Simulation summary

| Formula | System | Method | Remark | Smallest bond length d(Co–Co) [angstrom] | Largest bond length d(Co–Co) [angstrom] | Co–Cl bond length to the adsorbate [angstrom] |
|---|---|---|---|---|---|---|
| clean Co(0001) | surface Co atom (bonded to 9 Co, and to Cl of the adsorbate; 0.1 Å above the adsorbate-free surface's top heavy atom; one of 3 alike) beside the adsorbed product of the step MoO2Cl2 → MoO2Cl* + Cl*, 1.19 nm⁻² coverage | r2SCAN+rVV10 | the product may have lower forms | 2.41 | 2.52 | 2.33 |